Q: What does harmonic transition-state theory on r2SCAN+rVV10//rev-vdW-DF2 give for the decomposition of surface-bound CH3C(CH)O to surface-bound CH3C(C)O and hydrogen adatom on Ru(10-15) (remark: the same calculation in rev-vdW-DF2 missed its lab check on barriers)?
A: The log10 kf(200 °C) in s⁻¹ is 13.0, the log10 kf(300 °C) in s⁻¹ is 13.1, the log10 kf(400 °C) in s⁻¹ is 13.1 and the log₁₀(k_−1/s⁻¹), reverse step, per site with θ = 1 for each reacting adsorbate, T = 300 °C is 3.9.

Task: estimate the harmonic transition-state theory on r2SCAN+rVV10//rev-vdW-DF2 result for the surface reaction Al(CH3)Cl_ads → AlCl_ads + CH3_ads over Mo(110) (remark: the same calculation in rev-vdW-DF2 missed its lab check on barriers; a pose with a barely broken bond is lower).
Answer: log10 kf(200 °C) in s⁻¹ 9.4, log10 kf(300 °C) in s⁻¹ 9.8 and log10 kf(400 °C) in s⁻¹ 10.1